At the r2SCAN+rVV10 with HSE06 band edges level, the point defect v_S in K5AgO2S (P4/mmm, No. 123) (remark: further charges may be stable) shows a ZPL energy for electron capture by the +2 charge state of 1.72 eV, a reorganization energy for electron capture by the q = +2 defect of 0.61 eV, a ⟨ħω⟩ (e⁻ capture, initial q = +2) of 19 meV, a HR factor S, lower limit (e⁻ capture, charge state +2) of 31.9, a configuration-coordinate crossing-point barrier for electron capture by the +2 charge state of 0.50 eV and a luminescence band maximum for radiative capture of an electron by the defect with charge +2 of 1.10 eV.
At the r2SCAN+rVV10 with HSE06 band edges level, the point defect N_O in leiteite ZnAs2O4 (site 4e at 0.39 0.63 0.08) shows a ZPL energy for electron capture by the 0 charge state of 3.12 eV, a reorganization energy for electron capture by the q = 0 defect of 0.84 eV, a ⟨ħω⟩ (e⁻ capture, initial q = 0) of 57 meV, a HR factor S, lower limit (e⁻ capture, charge state 0) of 14.8, a configuration-coordinate crossing-point barrier for electron capture by the 0 charge state of 1.54 eV and a luminescence band maximum for radiative capture of an electron by the defect with charge 0 of 2.28 eV.